Calculated properties

Within r2SCAN+rVV10, tris(acetylacetonato)iridium adsorbed on a full inhibitor layer of (dimethylamino)trimethylsilane (bound by SiMe3(NMe2) → SiC5H14N* + ½ H2; 1.9 per nm²), less one molecule per cell, on bare (0001) face of ruthenium (lateral cell area: 1.57 nm²) is found to have a closest approach of the molecule's H to any surface Ru atom of 1.85 angstrom, a closest approach of the molecule's C to any surface Ru atom of 2.16 angstrom, a Δz of the precursor's Ir from the undisturbed layer's top heavy atom, positive above it of -0.7 angstrom and a total Bader charge of the adsorbed molecule of -0.70 e.